DFT results

## Sn3Si11 [I-4m2]
PBEsol results
formation energy from the elements: 0.10 eV per atom